First-principles data

Calculations on BaSrPrNbO₆ in P1̄ with HSEsol (remark: 4f levels left out) yield a calculated Eg of 4.66 eV.
Calculations on NdNiIn₄ in Cmcm with r2SCAN yield a volume of 22.4 A^3/atom.
Calculations on KTlSnSe₅ in I4/mcm with HSE06 yield a calculated minimum direct band gap of 1.20 eV and a calculated band gap including spin-orbit coupling of 1.14 eV.
With HSE06, we obtain for CuHg₂BSe₄ in I4̄ a calculated Eg of 0.72 eV.
With r2SCAN, we obtain for Al₂MoO₆ in P4₂/mnm a formation energy E_f of the most favorable swap defect between two different elements of 1.24 eV.
Calculations on CsNaSn in P3̄m1 with r2SCAN+rVV10 yield a sliding energy barrier of 0.11 meV/Å² and a sliding energy barrier (higher value if there are two interlayer gaps) of 0.11 meV/Å².
Calculations on Y₂(SO₄)₃ in R3̄c with r2SCAN yield an electronic contribution to the dielectric constant from r2SCAN of 2.32.
Calculations on a (101)-oriented surface of LaRu₂B₂ in Fddd with r2SCAN yield a WF of 3.50 eV.
With HSE06, we obtain for Na2SnF6 in P42/mnm a calculated minimum direct band gap of 7.67 eV, a calculated band gap including spin-orbit coupling of 7.67 eV, a theoretical density of 3.50 g/cm^3 and an energy relative to competing phases of -66 meV per atom. In experiments on Na2SnF6 (tetragonal), the density is 3.64 g/cm³.
Calculations on interstitial Cu (Cuᵢ) in Ag₃Cu₃P₂S₈ in P1 with r2SCAN, against HSE06's band edges yield a position of the defect's donor level below E_CBM of 0.66 eV, an energy of the defect's acceptor level (E_VBM = 0) of 1.68 eV and a depth ΔE of the deepest defect level from the closer of Ec and Ev of 0.66 eV.
Calculations on Cr on Cu's site in Cu2HgGeTeS3 in Cm with r2SCAN, against HSE06's band edges yield a position of the defect's donor level below E_CBM of 0.11 eV and a depth ΔE of the deepest defect level from the closer of Ec and Ev of 0.11 eV.
With r2SCAN, we obtain for Ta₂MoIr in Fm3̄m a shear modulus of 122 GPa and a Young's modulus E of 319 GPa.